Simulation summary

Calculations on ZnSbAs in P3m1 (at the lattice parameters of HgSbAs) with hybrid DFT (HSE06) yield an electronic density of states near the Fermi level (within about 0.2 eV) of 0.286 states/eV per atom and an average Fermi velocity of 8.510 10⁵ m/s.
Calculations on Pb4PtS4Se in R-3m with DFT (r2SCAN) (remark: doubtful) yield an electronic density of states near the Fermi level (within about 0.2 eV) of 0.412 states/eV per atom.
With DFT (r2SCAN), we obtain for TiMo3Si2 in Fmm2 a formation energy from the elements of -0.45 eV/atom.
With PET-MAD-S 1.6 (machine-learned potential), we obtain for RhPdZnAl in P4mm a minimum optical phonon frequency ω_min at the Γ point (imaginary modes negative) of 119.0 cm^-1.
Calculations on AlGaS2Te in Cc with WC yield an alloy formation enthalpy from the I41md parent compounds Ga2S2Te and Al2S2Te of -0.046 meV per atom.
With DFT (PBEsol), we obtain for CoPd3Si8 in Pm-3m a minimum optical phonon frequency ω_min at the Γ point (imaginary modes negative) of 103.0 cm^-1.
Calculations on Fr2RbH3 in I4/mmm with DD-r2SCANH yield a theoretical Eg (direct) of 4.377 eV.
Calculations on Mo2CoB2 in Immm (-0.5% biaxial strain in the (001) plane) with PET-OMAD-S (machine-learned potential) yield a minimum optical phonon frequency ω_min at the Γ point (imaginary modes negative) of 212.6 cm^-1.
Calculations on MoWGe2Si2 in Cmmm with hybrid DFT (HSE06) (remark: doubtful: it includes the strain energy of another functional's geometry) yield a formation energy from the elements of -0.23 eV/atom.
Calculations on SrCaPtAu in F-43m with DFT (PBEsol) yield an elastic Debye temperature θD of 184.5 K.
Calculations on Ge2Si3C2 in R3m (at 2 GPa) with optB86b-vdW yield an electronic density of states near the Fermi level (within about 0.4 eV) of 0.152 states/eV per atom.
With DFT (PBEsol), we obtain for SnPb3CGe3 in P3m1 a mean atomic volume of 27.2 A^3/atom.
With hybrid DFT (HSE06), we obtain for Li2TlSbO4 in I-42m (on the lattice of Li2TlAsO4) a theoretical Eg (direct) of 2.951 eV.
With AM05, we obtain for Mg4RhAg in P4/mmm an electronic density of states near the Fermi level (within about 0.2 eV) of 0.293 states/eV per atom.
With DFT (r2SCAN), we obtain for HfAuPtZn in F-43m an electronic density of states near the Fermi level (within about 0.2 eV) of 0.446 states/eV per atom, an average Fermi velocity of 7.427 10⁵ m/s, a Drude plasma energy ħω_p averaged over directions of 6.352 eV and a (ρλ)_avg over directions of 9.602 10⁻¹⁶ Ω m².
Calculations on LiAg2Al3O6 in C2/m with MACE-MPA-0 (machine-learned potential) (remark: without LO-TO splitting) yield a top zone-centre optical mode of 676 cm^-1.
Calculations on HfCuCd in P4/nmm with DFT (PBEsol) yield a minimum optical phonon frequency ω_min at the Γ point (imaginary modes negative) of 58.57 cm^-1.
Calculations on Mg3ZnSeTe3 in Cm (under biaxial strain of +0.75% in the (100) plane) with DFT (PBEsol) (remark: without LO-TO splitting) yield a top zone-centre optical mode of 286 cm^-1.
Calculations on LaGaF6 in R-3 with DFT (PBEsol) yield a low-frequency dielectric constant of 6.8.
With DFT (r2SCAN), we obtain for AgSc2AsSe2 in I-4m2 (at the lattice parameters of AgGa2AsSe2) an average nearest-neighbor distance of 2.496 angstrom and an avg. NN distance at the Sc site (4 neighbors) of 2.505 angstrom.
With hybrid DFT (HSE06), we obtain for VCu in P4/mmm (at the lattice parameters of VPt) (remark: without LO-TO splitting) a top zone-centre optical mode of 217 cm^-1.
Calculations on Pb3SnSe4 in P4/mmm with r2SCAN+SOC yield a theoretical Eg of 0.00 eV.
Calculations on Rb2OsO2F4 in C2/m with DFT (LDA) (remark: doubtful) yield a direction-averaged hole mass mh (harmonic mean) of 8.987 m₀.
With DFT (PBEsol), we obtain for Na2PtO2 in P-3m1 a minimum optical phonon frequency ω_min at the Γ point (imaginary modes negative) of 120.6 cm^-1.